First-principles data

a mean-field microkinetic model on r2SCAN+rVV10//rev-vdW-DF2 (worse than guessing on published processes) gives thermal ALD Rh on Rh(111), pulse sequence RhH(CO)4 → CH3CH2I → H2 (doses: 10 Pa for 2 s then 100 Pa for 10 s then 100 Pa for 10 s, with 5 s purges) (remark: this model missed its lab check; the model has no sink for the precursor's carbon, so any that stays limits growth; no sign that the precursor is stable; the slab's lower magnetic state isn't used) an upper bound of the ALD temperature window, 50–400 °C scan of 100 °C.
a mean-field microkinetic model on optB88-vdW//rev-vdW-DF2 (worse than guessing on published processes) gives thermal ALD of Ru on Ru(10-15) using sequential pulses of Ru(TMM)(CO)3, O3 and H2 (doses: 10 Pa for 2 s then 100 Pa for 10 s then 100 Pa for 10 s, with 5 s purges, tmm: trimethylenemethane) (remark: this model missed its lab check; every site acts as a step edge in the model; the precursor already loosens a ligand as it lands; the model has no sink for the precursor's carbon, so any that stays limits growth; no sign that the precursor is stable) an upper bound of the ALD temperature window, 50–400 °C scan of 400 °C.
a mean-field microkinetic model on r2SCAN+rVV10//rev-vdW-DF2 (worse than guessing on published processes) gives thermal ALD of Ir on Ir(111) from Ir(acac)3, then H2 (doses: 10 Pa for 2 s then 100 Pa for 10 s, with 5 s purges, acac: acetylacetonate) (remark: this model missed its lab check; the model has no sink for the precursor's carbon, so any that stays limits growth; no sign that the precursor is stable) an upper bound of the ALD temperature window, 50–400 °C scan of 400 °C.